First-principles data

We ran DD-PBE0 on HSE06 geometries on Os at the Si position (Os_{Si}) in quartz (SiO₂) (P3₂21) (charge +2, spin 1, about C2 symmetry, nucleus: O with 2 Si at 1.59 to 1.64 Å, 3.52 Å from the atom with the most spin, mean of 2 alike) (remark: the ground state is unsure) and found that its isotropic part of the ¹⁷O hyperfine tensor is -0.50 MHz, its ¹⁷O anisotropic hfi parameter (A∥ − a)/2 is -0.41 MHz, its ¹⁷O NQCC is -5.32 MHz and its integrated spin magnetization in the atom's Voronoi volume is 0.002 electrons.